First-principles data

1. rhombohedral AlLaO$_{3}$ (No. 167), Cl interstitial (Cl$_\text{i}$): DD-RSH-CAM (remark: a lower state may be missing; not converged with the cell's size; r2SCAN misplaces the host's 4f levels; the host's gap may be too wide; the guest may have taken a host atom's site; this method missed its lab check) transition level above valence band (+1/-1) 3.99 eV, transition level below conduction band (+1/-1) 2.42 eV
2. amorphous In-Ga-Zn oxide (In:Ga:Zn = 2:1:1), O atom (bonded to 3 In and 1 Zn; 2.43 Å from the defect) at an O vacancy holding one H (charge -1; as H on metal; the missing O was bonded to 1 In, 1 Ga and 1 Zn; nearest metals Ga at 1.5 Å, In at 1.8 Å, Zn at 2.1 Å, In at 3.6 Å and In at 3.6 Å): r2SCAN (remark: such values missed their lab check; a learned potential made the glass; it may ionize in a larger cell; metals trap two of the electrons, and in HSE06 such forms are almost never as stable as charge +1; the sign means little, as η is near 1) quadrupole coupling C_Q of ¹⁷O -3.28 MHz, field-gradient asymmetry η 0.91
3. slab model of the orthorhombic Pca21 HfO$_{2}$ (100) surface (free-standing, 6 cation layers), polar axis c, 1×2 cell, bare, doped with 2 Sm for Hf and 1 O vacancy per 51 Å² cell, dopants in the middle layers: PBEsol on r2SCAN+rVV10 geometries (remark: not checked against measurements; the doped film is only metastable; includes a rearrangement of a face) solution energy (taking up bixbyite Sm2O3 and giving off monoclinic HfO2) 0.746 eV per Sm, magnitude of the change on doping in the vacuum-level step 0.64 eV
4. 4H-SiC (P63mc), B on C's site next to Ga on Si's site, 4H polytype, charge -1, spin 1/2, on the hexagonal site of Si and the quasi-cubic site of C, about Cs symmetry, nucleus: C with 4 Si at 1.88 to 1.90 Å, 2.99 Å from the atom with the most spin: HSE06 principal ¹³C hyperfine value (smallest in size) 9.68 MHz, principal ¹³C hyperfine value (middle in size) 9.95 MHz, principal ¹³C hyperfine value (largest in size) 20.6 MHz, core-polarization part of the isotropic ¹³C hyperfine coupling -3.67 MHz
5. interstitial H near the interfaces of the Hf$_{0.5}$Zr$_{0.5}$O$_{2}$/SiO$_{2}$ stack on Si(001), 0.7 Å into the amorphous SiO2 from interface 2, the first interface of SiO2 with Hf0.5Zr0.5O2, bonded to 1 O at charge +1, bonded to 1 Hf at charge -1, Fermi level at the VBM of Si, against H2 molecules: HSE06 (remark: one site in one model; its depth differs with its charge; not checked against measurements) formation energy (charge -1) 0.69 eV
6. the reaction MoCp(CO)2(NO)* → MoCp(CO)(NO)* + CO* on Mo(110) precovered with 6.8 O per nm², 1.75 nm² cell: r2SCAN+rVV10//rev-vdW-DF2 (remark: the same calculation in rev-vdW-DF2 missed its lab check on clean surfaces' barriers; an adsorbed state may be short-lived; the barrier may be too high, as the path starts above the reactants' lowest state) activation barrier from the adsorbed reactant 0.85 eV
7. reaction Ru(C6H6)(chd)* → Ru(C6H6)* + chd* on Ru(0001) precovered with 7.5 CO per nm², 1.59 nm² cell, chd: 1,3-cyclohexadiene: harmonic transition-state theory on rev-vdW-DF2 (remark: this method missed its lab check on clean surfaces' barriers; the barrier may be too high, as the path starts above the reactants' lowest state; the path may rise further; any barrier to entering the layer is left out; only an estimate, as no saddle converged; may be too fast, as any rise to the separated fragments isn't counted) log10 of the reaction probability per collision from the gas (300 °C, if the layer doesn't block it) -6.4
8. amorphous In-Zn oxide (In:Zn = 1:2), In atom (with a share of the trapped electrons; neighbours O at 2.09, 2.11 and 2.13 Å; nearest metal Zn at 2.74 Å; 1.59 Å from the defect) at an O vacancy (charge 0; the missing O was bonded to 2 In and 1 Zn; nearest metals In at 1.6 Å, Zn at 1.6 Å, In at 2.1 Å, Zn at 2.9 Å and Zn at 3.2 Å): r2SCAN (remark: such values missed their lab check, which had only other elements; a learned potential made the glass) quadrupole coupling C_Q of ¹¹⁵In -103 MHz, field-gradient asymmetry η 0.45
9. molecular O$_{2}$ at an interstitial site in a-Ga-Zn-O (Ga:Zn atomic ratio 5:1): HSE06 (relaxed in HSE06) (remark: a learned potential made the glass; not checked against measurements, and a related check on crystals missed) standard deviation over sites beside voids of the effective correlation energy U 0.31 eV
10. α-cristobalite SiO$_{2}$(101) surface with 4.9 single silanol groups per nm², band of the bend of CH bonded to two C and Mg (the 3rd highest in wavenumber of 4 such; 2 modes per cell) at the reacting site after the step O-SiMe3* + MgCp2 → O-Mg(C5H5)* + Si(C5H5)Me3 (earlier: SiMe3(NMe2) binds at O-H and loses NMe2 as HNMe2), 1.6 nm² cell: r2SCAN+rVV10 (remark: such values missed their lab check in r2SCAN+rVV10; the product may have lower forms) harmonic wavenumber of the band's lowest mode 878 cm-1, harmonic wavenumber of the band's highest mode 887 cm-1
11. TiSi2 (Cmcm), added Al atom, having taken the site of one Si, which it pushed off: r2SCAN magnetic moment of Al 0 μB, relaxation volume 22.3 Å³, shortest Al-Si distance 2.37 Å, shortest Al-Ti distance 2.55 Å
12. the aqueous cleavage of the Si-O bond of Si(OH)2-O in the ring Si(OH)2O(SiH2O)4 (a cluster model of SiO2) by H2PO4⁻, 3 further explicit waters, etchant at 1 mol/L, associative path: ωB97M-V/SMD//B3LYP-D4 (remark: this method missed its lab check) Gibbs energy barrier at 25 °C (largest rise from the reactants or any minimum reached first) 49.8 kJ/mol, log10 of the Eyring rate per bond in s⁻¹ (25 °C, 1 mol/L of etchant) 4.1, log10 of the second-order Eyring rate constant per bond in L mol⁻¹ s⁻¹ (25 °C, dilute limit) 4.1
13. product complex of the gas-phase ligand exchange V(N(CH3)2)4 + AlCl3 → V(N(CH3)2)3Cl + Al(N(CH3)2)Cl2, doublet: PW6B95-D3(BJ)//ωB97X-D3(BJ) (remark: not checked against measurements) enthalpy at 298 K relative to the separated reactants -191.8 kJ/mol
14. monoclinic ZrO2 (P21/c), La on Zr's site next to Ta on Zr's site, charge -1, spin 1/2, about C1 symmetry, nucleus: O with 1 Ta at 2.14 Å and 3 Zr at 2.17 to 2.26 Å, 2.14 Å from the atom with the most spin: HSE06 isotropic ¹⁷O hyperfine coupling a 1.25 MHz, axial ¹⁷O hyperfine coupling b (A∥ = a + 2b) -3.35 MHz, quadrupole coupling eQVzz/h of ¹⁷O -1.07 MHz, field-gradient asymmetry η 0.87, net spin on the atom (in its Voronoi cell) 0.034 electrons, net p spin on the atom (in its PAW sphere) 0.006 electrons
15. an extra F atom in amorphous Ta50C25N25, mean over cells, no tunneling: PBEsol + harmonic transition-state theory on rescaled r2SCAN geometries and vibrations (remark: not checked against measurements; a site's energy may be too low, if the glass itself settled; a most stable site has a host atom moved to another place, and a lower one may have been missed; an unconverged hop may be higher; the glass itself settled at a site, which makes this unsure; for H in metallic glasses such barriers are mostly above the measured ones; a learned potential made the glass; may be off by several orders of magnitude) log10 of the diffusivity in m²/s (25 °C) -54.8, log10 of the diffusivity in m²/s (100 °C) -45.2, log10 of the diffusivity in m²/s (400 °C) -28.1
16. amorphous In-Ga-Zn oxide (In:Ga:Zn = 1:4:1), O atom (neighbours Ga at 1.86 Å (which has 4 O), Ga at 1.88 Å (4 O), Ga at 1.92 Å (4 O)), defect-free, quenched sample 2, 1 eV broadening, energy scale calibrated to ZnO's measured peak: LAK with a full core hole on r2SCAN geometries (remark: not checked against measurements; a learned potential made the glass) peak cross-section of the O K-edge absorption (1st of 3 peaks) 1.13 Mb, peak cross-section of the O K-edge absorption (2nd of 3 peaks) 0.97 Mb, peak cross-section of the O K-edge absorption (3rd of 3 peaks) 0.53 Mb
17. polar orthorhombic (Pca21) HfO2 with Eu on 18.8% of the cation sites and compensating vacancies on 4.69% of the O sites, stress-free, one quasi-random Hf26Eu6O61 cell: HSE06 (remark: not checked against measurements; the polar phase is strongly distorted; a more distorted form of the stress-free polar phase is lower) lattice constant a 5.249 Å, lattice constant b 5.144 Å, lattice constant c 5.170 Å
18. dissociation of adsorbed SiCl$_{3}$OH into adsorbed SiCl$_{2}$OH and Cl on Mo/Si-terminated tetragonal MoSi$_{2}$(110): RPBE//rev-vdW-DF2 activation barrier from the adsorbed reactant 0.01 eV, energy of the transition state relative to the gas-phase reactant -0.29 eV
19. clean Si(100)-p(2×2) asymmetric-dimer surface after addition of 13.5 F/nm², one impact of a neutral 50 eV Ar atom, incident at 55° from the normal, on a line that passes 1.98 Å from F 1.0 Å above the top and 0.81 Å from F 0.9 Å above the top, slab at 0 K, depths below the host's highest atom, negative above it: r2SCAN molecular dynamics (remark: one trajectory, not a mean) distance from the projectile to its nearest atom (at 26.2 fs) 1.76 Å, distance from the projectile to its nearest atom (at 30.9 fs) 1.46 Å, distance from the projectile to its nearest atom (at 44.8 fs) 1.72 Å, distance from the projectile to its nearest atom (at 72.6 fs) 2.72 Å, distance from the projectile to its nearest atom (at 92.5 fs) 2.55 Å, distance from the projectile to its nearest atom (at 122.6 fs) 3.39 Å
20. Ti_Ni defect at the Σ9 (221)[1-10] symmetric tilt GB in CsCl-type NiAl, 1.35 solute atoms per nm²: r2SCAN (remark: a lower structure may exist) shortest Ti-Ni distance 2.47 Å, shortest Ti-Al distance 2.58 Å, Bader charge of the Ti solute 1.05 e, expansion normal to the boundary, relative to the clean one 0.10 Å
21. reaction of adsorbed CH$_{3}$CH$_{2}$OH with adsorbed F to give adsorbed CH$_{3}$CH$_{2}$O and adsorbed HF on Rh(111) pre-covered with 9.9 F atoms per nm², 1.01 nm² cell: harmonic transition-state theory on optB88-vdW//rev-vdW-DF2 (remark: the same calculation in rev-vdW-DF2 missed its lab check on clean surfaces' barriers; an adsorbed state may be short-lived) log10 of the backward rate constant in s⁻¹ (300 °C, per site at unit coverages) 3.9
22. glassy La$_{2}$O$_{3}$, reaction La-O + HCl → La-Cl + H-O of one molecule with one La-O bond, at one 2.33 Å bond picked for a low transition state, with the attacked La bonded to 5 O, and the leaving O to 3 La at angles of 104° and 141° to the bond: PBE0-D3(BJ) on r2SCAN+rVV10 geometries (remark: a learned potential made the glass; the molecule falls apart with no barrier; the attacked bond doesn't fully break) computed gap of the cell at Γ (in the product) 5.57 eV
23. gas-phase dissociation TiF4(NCMe)⁻ (in loosely held pieces) → TiF3(NCMe)⁻ (rearranged) + F, NCMe: acetonitrile: ωB97M-V//ωB97X-D3(BJ) (remark: not checked against measurements; the ion may have a lower form) dissociation energy at 0 K 5.17 eV
24. gas-phase formation of HfHI$_{3}$ and SiHCl$_{2}$I from HfI$_{4}$ and SiH$_{2}$Cl$_{2}$ via ligand exchange: ωB97M-V//ωB97X-D3(BJ) Eckart tunneling factor at the highest transition state (100 °C) 1, Eckart tunneling factor at the highest transition state (200 °C) 1, Eckart tunneling factor at the highest transition state (300 °C) 1, Eckart tunneling factor at the highest transition state (400 °C) 1
25. cubic AsB (No. 216), Ti atom occupying a B lattice site (TiB), charge -1, 2 unpaired electrons, Ti relaxed off the site, like an interstitial beside a vacancy, no free-carrier scattering, 1e20 defects/cm³: HSE06 (partly with r2SCAN force constants) + T-matrix and Boltzmann transport (remark: the same calculation in r2SCAN missed its lab check on dopants that give free carriers; leaves out scattering by the defect's spin or reorientation; from a small supercell, whose images affect the defect strongly) lattice thermal conductivity at 200 K 145 W/(m K), lattice thermal conductivity at 400 K 78.3 W/(m K), lattice thermal conductivity at 600 K 59.7 W/(m K)
26. monoclinic BiSbTe$_{3}$ (No. 10), O interstitial (O$_\text{i}$), an ordered alloy: r2SCAN+rVV10 distance from the O atom to its nearest neighbour, Te (charge 0) 1.96 Å, distance from the O atom to its nearest neighbour, Sb (charge -2) 2.06 Å
27. wurtzite AlN (P63mc), Ge on Al's site next to a vacancy of Al, charge -1, spin 1/2, about Cs symmetry, nucleus: N with 4 Al at 1.89 to 1.91 Å, 2.87 Å from the atom with the most spin: PBEsol on HSE06 geometries isotropic ¹⁴N hyperfine coupling a 3.14 MHz, axial ¹⁴N hyperfine coupling b (A∥ = a + 2b) 2.11 MHz, quadrupole coupling eQVzz/h of ¹⁴N 0.11 MHz, net spin on the atom (in its Voronoi cell) 0.039 electrons
28. hydrogen interstitial (H_i) in amorphous Sn-Zn oxide with Sn:Zn = 1:1, 155-atom sample no. 4: r2SCAN + transition-state theory (remark: a learned potential made the glass; the activation energy is too high, to judge by measurements on In-Ga-Zn oxides) activation energy of the defect's diffusivity (charge +1, 100 to 400 °C) 1.08 eV, log10 of the diffusivity's Arrhenius prefactor in cm²/s (charge +1, 100 to 400 °C) -2.2
29. cubic Mg$_{3}$CdTe$_{4}$ (magnesium cadmium telluride) (No. 215), Zn atom occupying a Mg lattice site (ZnMg), an ordered alloy: r2SCAN+rVV10 Bader charge of the Zn atom (defect charge 0) 0.63 e
30. reaction Co(acac)3* → Co(CH3C(O)CC(CH3)O)(acac)2* + H* on Co/Si-terminated CoSi2(110), acac: acetylacetonate: RPBE//rev-vdW-DF2 energy of the transition state relative to the gas-phase reactant 2.51 eV
31. decomposition of surface-bound SiHCl$_{3}$ to surface-bound SiCl$_{3}$ and H on Si-terminated IrSi(011) (b < a < c) bearing an Ir precoverage of 19.1 per nm², 1.57 nm² cell: harmonic transition-state theory on rev-vdW-DF2 (remark: this method missed its lab check on clean surfaces' barriers; may be too fast, as any rise to the separated fragments isn't counted; further bonds break past the saddle) log10 of the reaction probability per collision from the gas (300 °C) -0.6
32. zinc-blende AsGa, Pd atom occupying a Ga lattice site (PdGa), net spin 2 μB at charge +1 and 3 μB at charge 0: HSE06 + one-dimensional multiphonon theory (remark: the spin is unsure; from an extrapolated curve; such values missed their lab check badly, and real capture can be far faster) direct multiphonon capture cross-section at 300 K (hole capture at charge 0) 4.7e-14 cm², direct multiphonon capture cross-section at 150 K (hole capture at charge 0) 7.7e-14 cm², direct multiphonon capture cross-section at 450 K (hole capture at charge 0) 3.3e-14 cm², direct multiphonon capture coefficient at 300 K (hole capture at charge 0) 7.2e-07 cm³/s, activation energy of the capture cross-section near 300 K (hole capture at charge 0) -0.02 eV